Formula & System & Theory & Remark & A_iso(¹¹⁵In) [MHz] & ¹¹⁵In A-tensor principal value (smallest by absolute value) [MHz] & A_mid(¹¹⁵In) (hyperfine principal value of intermediate magnitude) [MHz] & Largest-magnitude principal value of the ¹¹⁵In hyperfine tensor [MHz] \\
\hline
amorphous In-Ga oxide (In:Ga = 1:1) & In atom (neighbours O at 2.05, 2.05, 2.10, 2.19 and 2.58 Å; nearest metal Ga at 3.18 Å; 4.23 Å from the defect) at an O vacancy (charge +1; the missing O was bonded to 3 In and 1 Ga; nearest metals In at 1.9 Å, In at 2.1 Å, Ga at 2.4 Å, In at 2.6 Å and In at 3.8 Å) & HSE06 on r2SCAN geometries & not checked against measurements; a learned potential made the glass; this method's Ga and In couplings were 30 to 70% too small in two measured radicals; the isotropic part lacks core polarization; this form is never the stable one in HSE06 & 86.0 & 81.0 & 82.0 & 96.0 \\
non-crystalline In–Ga–Zn oxide with [In]:[Ga]:[Zn] = 1:3:2 & In atom (neighbours O at 2.10, 2.19, 2.24, 2.26 and 2.60 Å; nearest metal Ga at 2.99 Å; 2.18 Å from the defect) at an O vacancy holding one H (charge 0; as H on metal; the missing O was bonded to 1 In and 3 Ga; nearest metals Ga at 1.7 Å, In at 2.2 Å, Ga at 2.3 Å, Ga at 2.4 Å and Ga at 3.0 Å) & LAK on r2SCAN geometries & not checked against measurements; a learned potential made the glass; the isotropic part lacks core polarization; this form is never the stable one in HSE06 & 1475 & 1412 & 1415 & 1598 \\
amorphous InGaZnO4 of low density (5.24 g/cm³) & In atom (neighbours O at 2.07, 2.11, 2.16, 2.16 and 2.21 Å; nearest metal Ga at 2.99 Å; 7.29 Å from the defect) at an O vacancy holding one H (charge 0; as H on metal; the missing O was bonded to 1 In, 1 Ga and 1 Zn; nearest metals Ga at 1.7 Å, Zn at 1.9 Å, Zn at 2.9 Å, In at 3.1 Å and In at 3.6 Å) & HSE06 on r2SCAN geometries & not checked against measurements; a learned potential made the glass; it may ionize in a larger cell; this method's Ga and In couplings were 30 to 70% too small in two measured radicals; the isotropic part lacks core polarization & 132 & 131 & 132 & 134 \\
non-crystalline In–Ga–Zn oxide with [In]:[Ga]:[Zn] = 5:1:6 & In atom (neighbours O at 2.11, 2.14, 2.16, 2.20, 2.26 and 2.28 Å; nearest metal Zn at 2.90 Å; 5.02 Å from the defect) at an O vacancy (charge +1; the missing O was bonded to 1 In, 1 Ga and 1 Zn; nearest metals Zn at 1.7 Å, Ga at 1.9 Å, In at 2.7 Å, Zn at 3.3 Å and Zn at 3.3 Å) & LAK on r2SCAN geometries & not checked against measurements; a learned potential made the glass; it may ionize in a larger cell; the isotropic part lacks core polarization; this form is never the stable one in HSE06 & 86.4 & 82.1 & 82.4 & 94.7 \\
a-InZnO (In:Zn = 2:1) & In atom (neighbours O at 2.13, 2.17, 2.18 and 2.18 Å; nearest metal Zn at 3.11 Å; 2.03 Å from the defect) with the most spin in its sphere at an O vacancy holding one H (charge 0; as H on metal; the missing O was bonded to 2 In and 1 Zn; nearest metals In at 2.0 Å, In at 2.0 Å, Zn at 3.0 Å, Zn at 3.3 Å and In at 3.7 Å) & r²SCAN & not checked against measurements; a learned potential made the glass; it may ionize in a larger cell; this method's Ga and In couplings were 30 to 70% too small in two measured radicals; the isotropic part lacks core polarization; this form is never the stable one in HSE06 & 4454 & 4366 & 4369 & 4628 \\
non-crystalline In–Ga–Zn oxide with [In]:[Ga]:[Zn] = 2:3:1 & In atom (neighbours O at 2.11, 2.11, 2.13, 2.21, 2.24 and 2.39 Å; nearest metal Ga at 2.87 Å; 4.83 Å from the defect) at an O vacancy (charge +1; the missing O was bonded to 2 In and 2 Ga; nearest metals In at 2.0 Å, In at 2.4 Å, Ga at 2.4 Å, Ga at 2.7 Å and Zn at 3.1 Å) & LAK on r2SCAN geometries & not checked against measurements; a learned potential made the glass; it may ionize in a larger cell; the isotropic part lacks core polarization; this form is never the stable one in HSE06 & 88.0 & 87.0 & 87.0 & 90.0 \\
amorphous In-Ga-Zn oxide (In:Ga:Zn = 1:1:4) & In atom (neighbours O at 2.05, 2.10, 2.15, 2.18 and 2.26 Å; nearest metal Zn at 3.06 Å; 5.45 Å from the defect) at an O vacancy (charge +1; the missing O was bonded to 3 Zn; nearest metals Zn at 1.9 Å, Zn at 1.9 Å, Zn at 2.5 Å, Zn at 3.0 Å and Zn at 3.0 Å) & r²SCAN & not checked against measurements; a learned potential made the glass; it may ionize in a larger cell; this method's Ga and In couplings were 30 to 70% too small in two measured radicals; the isotropic part lacks core polarization; this form is never the stable one in HSE06 & 167 & 165 & 166 & 172 \\
amorphous In-Ga-Zn oxide (In:Ga:Zn = 1:3:6) & In atom (neighbours O at 2.03, 2.13, 2.23 and 2.26 Å; nearest metal Zn at 2.82 Å; 2.15 Å from the defect) with the most spin in its sphere at an O vacancy (charge +1; the missing O was bonded to 1 In, 1 Ga and 1 Zn; nearest metals In at 2.1 Å, Ga at 2.2 Å, Zn at 2.4 Å, Zn at 3.2 Å and Ga at 3.2 Å) & r²SCAN & not checked against measurements; a learned potential made the glass; it may ionize in a larger cell; this method's Ga and In couplings were 30 to 70% too small in two measured radicals; the isotropic part lacks core polarization; this form is never the stable one in HSE06 & 4469 & 4385 & 4387 & 4634 \\
amorphous In-Ga-Zn oxide (In:Ga:Zn = 1:1:2) & In atom (neighbours O at 1.99, 2.10, 2.13, 2.14 and 2.16 Å; nearest metal Zn at 3.03 Å; 4.24 Å from the defect) at interstitial H (charge 0; as H on metal; nearest metals Zn at 1.7 Å, In at 2.2 Å, Zn at 2.4 Å, Zn at 2.6 Å and Zn at 3.2 Å) & r²SCAN & a learned potential made the glass; the structure isn't a minimum in HSE06; this method's Ga and In couplings were 30 to 70% too small in two measured radicals; the isotropic part lacks core polarization; this form is never the stable one in HSE06 & -25.3 & -22.1 & -26.5 & -27.3 \\
non-crystalline In–Ga–Zn oxide with [In]:[Ga]:[Zn] = 4:1:1 & In atom (neighbours O at 2.03, 2.10, 2.14, 2.24 and 2.35 Å; nearest metal In at 2.83 Å; 2.26 Å from the defect) at an O vacancy (charge +1; the missing O was bonded to 3 In; nearest metals In at 1.8 Å, In at 2.3 Å, In at 2.7 Å, In at 3.8 Å and In at 3.9 Å) & LAK on r2SCAN geometries & not checked against measurements; a learned potential made the glass; it may ionize in a larger cell; the isotropic part lacks core polarization; this form is never the stable one in HSE06 & 1195 & 1156 & 1157 & 1273 \\
amorphous In-Ga-Zn oxide (In:Ga:Zn = 3:1:2) & In atom (neighbours O at 2.06, 2.16, 2.19, 2.27, 2.36 and 2.60 Å; nearest metal In at 3.40 Å; 4.03 Å from the defect) at an O vacancy (charge +1; the missing O was bonded to 1 In, 1 Ga and 2 Zn; nearest metals In at 1.8 Å, Zn at 2.2 Å, Zn at 2.6 Å, Ga at 3.0 Å and Ga at 3.6 Å) & LAK on r2SCAN geometries & not checked against measurements; a learned potential made the glass; the isotropic part lacks core polarization; this form is never the stable one in HSE06 & 36.4 & 35.8 & 36.2 & 37.2 \\
amorphous In-Ga-Zn oxide (In:Ga:Zn = 5:1:3) & In atom (neighbours O at 2.03, 2.12, 2.20, 2.22 and 2.25 Å; nearest metal Zn at 3.14 Å; 2.03 Å from the defect) at an O vacancy holding one H (charge 0; as H on metal; the missing O was bonded to 2 In, 1 Ga and 1 Zn; nearest metals In at 2.0 Å, In at 2.0 Å, In at 2.6 Å, In at 3.3 Å and Ga at 3.5 Å) & r²SCAN & not checked against measurements; a learned potential made the glass; the structure isn't a minimum in HSE06; it may ionize in a larger cell; this method's Ga and In couplings were 30 to 70% too small in two measured radicals; the isotropic part lacks core polarization; this form is never the stable one in HSE06 & 933 & 899 & 903 & 997 \\